First-principles data

| Crystal | Space group | System | Functional | Result |
|---|---|---|---|---|
| RbKH2 | P4/mmm | - | PBE0 | theoretical VBM–CBM gap 4.57 eV |
| W2MoS5Se | Cm | -1% [010] uniaxial strain | DFT-PBE | hole effective mass (harmonic mean over directions) 0.688 m_0 |
| 2H-SiGe | - | - | rSCAN | mean atomic volume 21.4 Å³ per atom |
| BaHfFe2Si2 | P4mm | +1.6% equibiaxial strain in (100), other strain components zero | DFT-PBE | density of states within about 0.2 eV of the Fermi energy 0.777 states/eV per atom; E_strained − E_unstrained 4.412 meV atom⁻¹; average of the two in-plane principal stresses (tension taken as positive) 2.144 GPa |
| AlBP2 | P-6m2 | - | PBE+D4 | mean atomic volume 19.2 Å³ per atom |
| Ti3Se4Te2 | P-3m1 | - | PBE+D3(BJ) | mean atomic volume 22.0 Å³ per atom |
| InAl2P3 | P3m1 | shear strain of +3.6% between the [0001] and [1-100] directions | GW (G0W0@LDA) | theoretical lowest direct band-gap energy E_dir 2.281 eV |
| WMoCo6 | P-6m2 | +1.5% [11-20] uniaxial strain | EAM (force field) | E_strained − E_unstrained -44.75 meV atom⁻¹; σ (uniaxial, tension positive) -9.923 GPa |